{"formula": "Sc2GeSiO7", "sg": "Cm", "xc": "PBEsol", "remark": "doubtful", "hole mass (harmonic mean over directions) [m_e]": 2.772}
{"formula": "MgRh6P4", "sg": "P-6m2, No. 187", "case": "+2% biaxial strain in the (0001) plane", "xc": "r²SCAN", "density of states within about 0.4 eV of the Fermi level [states/eV per atom]": 0.439, "mean in-plane stress, positive in tension [GPa]": 5.319}
{"formula": "Hg2MgZnS4", "sg": "P3m1", "case": "P3m1 order with 30% unlike pairs", "xc": "PBEsol", "density [g/cm³]": 5.557, "mean distance to the nearest neighbour [Å]": 2.434, "lattice constant a [Å]": 4.021, "lattice constant c [Å]": 26.43}
{"formula": "Pt6PbSb", "sg": "P4/mmm, No. 123", "xc": "PBE", "volume [Å³/atom]": 17.3}
{"formula": "As2Se3", "case": "sheet, +1.6% biaxial strain in its plane", "xc": "PBEsol", "mean distance to the nearest neighbour [Å]": 2.404, "height between the outermost atoms [Å]": 2.920, "shortest distance from Se to its first shell of neighbours [Å]": 2.388, "longest distance from Se to its first shell of neighbours [Å]": 2.470}
{"formula": "TaNb2B2", "sg": "P4/mbm", "case": "+1.5% biaxial strain in the (001) plane", "xc": "r²SCAN", "density of states within about 0.2 eV of the Fermi level [states/eV per atom]": 0.270, "energy relative to the unstrained cell [meV/atom]": 9.423, "mean in-plane stress, positive in tension [GPa]": 7.952}
{"formula": "BaIn4Si3", "sg": "P4/mmm, No. 123", "case": "+1.6% uniaxial strain along [100]", "xc": "PET-MAD-S 1.6 (machine-learned potential)", "volume [Å³/atom]": 25.7}
{"formula": "MgMnTe2", "sg": "Cm, No. 8", "xc": "HSE06", "largest spin moment on one atom [μB]": 4.433}
{"formula": "Pt3CoAl4", "sg": "R3, No. 146", "xc": "PBE", "remark": "doubtful: it includes the strain energy of another functional's geometry", "formation energy [eV/atom]": -0.84}
{"formula": "InGaAl2N4", "sg": "Cm, No. 8", "case": "+1% biaxial strain in the (001) plane", "xc": "PBEsol", "longest distance from Al to its first shell of neighbours [Å]": 1.974, "strain normal to the (001) plane [%]": -0.804}
{"formula": "PbBr2", "sg": "R-3m", "xc": "LDA", "lowest optical phonon at the zone centre (negative if imaginary) [cm⁻¹]": 73.42}
{"formula": "CsBa", "sg": "C2/m, No. 12", "case": "-1% uniaxial strain along [010]", "xc": "PBEsol", "calculated band gap [eV]": 0.00}
{"formula": "CaSe2", "sg": "I4/mmm", "xc": "GW (G0W0 from PBE)", "calculated band gap [eV]": 1.09}
{"formula": "Ag3SBr", "sg": "R32", "xc": "optB88-vdW", "remark": "doubtful: it includes the strain energy of another functional's geometry", "formation energy [eV/atom]": -0.24}
{"formula": "SnPbSi6", "sg": "R3m, No. 160", "xc": "PET-MAD-S 1.6 (machine-learned potential)", "volume [Å³/atom]": 24.0}
{"formula": "Ge5SSe2Te2", "sg": "P1, No. 1", "xc": "HSE06", "remark": "doubtful: it includes the strain energy of another functional's geometry", "energy relative to the Cm order with 0% unlike pairs [meV/atom]": -13.21}